| Formula | Space group | System | Method | Result |
|---|---|---|---|---|
| Sn5Ge5Si2 | Pm | In substituting for Ge (next to 1 Ge and 3 Sn), 1 in 10 | revTPSS | density of states within about 0.4 eV of the Fermi level 0.160 states/eV per atom |
| NbW | - | (111) film, about 7 Å thick, with V for the outermost Nb | AM05 | net moment 0.22 μB per atom |
| Ga1 La1 Pt2 | #194 | - | HSE06 | calculated band gap 0.00 eV |
| Mg2 Si1 Sn1 Sr1 | #107 | (1 0 0) face, 9.2 Å film | r2SCAN | work function 3.33 eV |